First-principles data

crystal	symmetry	case	measured	method	remark	result
LuInS3	Cmc21	on the lattice of ScInS3	-	r²SCAN+D3(BJ)	-	onset of strong absorption (10 per μm) 3.463 eV; reflectance at 589 nm 20.92 %; refractive index at 589 nm 2.686; extinction coefficient at 589 nm 0.000; refractive index at 193 nm 2.322; extinction coefficient at 193 nm 1.443
Ca2CuFeO3Se	P4/nmm	-	-	PET-OMat-S (machine-learned potential)	-	lowest optical phonon at the zone centre (negative if imaginary) -60.55 cm⁻¹
TaW2ReS8	Cm	-	-	rev-vdW-DF2	-	density of states within about 0.4 eV of the Fermi level 0.369 states/eV per atom
C12H9NOS2	P21/c	-	-	r²SCAN	doubtful	mean electron mass 4.23 m_e
LuBi	Pm-3m	-	-	r²SCAN	-	volume 27.8 Å³/atom
NbMn2Te6	C2/m	-	-	r²SCAN+rVV10	doubtful: it relaxed to a cell whose proportions differ from the given one's by over 8%	lowest optical phonon at the zone centre (negative if imaginary) 44.25 cm⁻¹
MnFeS2	P-4m2	-	-	LDA	doubtful; without LO-TO splitting	top optical phonon 422 cm-1
Ru2B3	P63/mmc	+3.38% shear strain between [11-20] and [0001]	-	PET-OMat-S (machine-learned potential)	-	energy relative to the unstrained cell 6.563 meV/atom; shear stress 6.509 GPa
PuAl2	Cmmm	-	PuAl2 (MgCu2 type, Fd-3m): band gap 0 eV (metallic, no gap)	HISS	-	calculated band gap 0.00 eV
ZrTiO4	P-421m	-	-	r²SCAN+rVV10	doubtful	mean electron mass 3.98 m_e
Ba2Si3O8	P21	+1.5% biaxial strain in the (001) plane, other dimensions held	-	PBEsol	-	energy relative to the unstrained cell 2.712 meV/atom; mean in-plane stress, positive in tension 1.780 GPa
Ru4Ni5	I4/mmm	-	-	GAM	-	density of states within about 0.2 eV of the Fermi level 1.637 states/eV per atom